PET-OMat-S (machine-learned potential) run on Hf3Ti3Ni4Zn2 (I4/mmm), I4/mmm order with 78% unlike pairs finished: total energy with respect to the I4/mmm configuration with 100% unlike-atom pairs = 3.158 meV atom⁻¹
SevenNet-0 (machine-learned potential) run on HfZrTi2Pd2 (P4mm) finished: total energy with respect to the I4/mmm configuration with 100% unlike-atom pairs = -0.375 meV atom⁻¹
TM run on CoNiAgAl3 (P4mm) (remark: doubtful: it includes the strain energy of another functional's geometry) finished: total energy with respect to the I4/mmm configuration with 100% unlike-atom pairs = -23.09 meV atom⁻¹
BEEF-vdW run on Sc3IrRhPb (I4/mmm), I4/mmm-type order, 80% pairs of dissimilar atoms (remark: doubtful: it includes the strain energy of another functional's geometry) finished: total energy with respect to the I4/mmm configuration with 100% unlike-atom pairs = 2.036 meV atom⁻¹